formula, system, method, remark, energy barrier from the adsorbed state [eV], transition-state energy vs. reactants at infinite separation [eV], reverse barrier from the adsorbed products [eV], "max_(i<j) (Ej − Ei) along the reaction path, including desorption [eV]"
Si(111) with one H bonded to every outermost Si atom, "etch step (*Si)SiCl3 + HCl(g) → *SiH + SiCl4(g) (HCl breaking the last Si-Si back bond; once the site has reacted with 2 HCl), 1.15 nm^2 surface supercell", HSE06-D3(BJ)//r²SCAN+rVV10, r2SCAN+rVV10 missed its lab check on barriers; a higher saddle may lie on the way; other bonds change too, 1.86, 1.65, 2.37, 1.86